Simulation summary

## Sn2Ge3Se2Te3 (space group Imm2)
DFT (r2SCAN) results
lattice parameter a: 4.161 Å
unit cell dimension b: 6.049 Å
unit-cell edge length c: 22.47 Å
mass per unit volume: 5.850 g/cc
mean nearest-neighbour (NN) spacing: 2.793 Å
shortest Ge–neighbor distance in the first coordination shell: 2.644 Å

## WFeNi6 (space group P4/mmm), at 7.5 GPa
PBEsol+DMFT results
maximum long-time d-shell magnetic moment in the paramagnetic phase: 2.610 μB
largest unscreened (instantaneous) d-shell local moment: 2.775 μB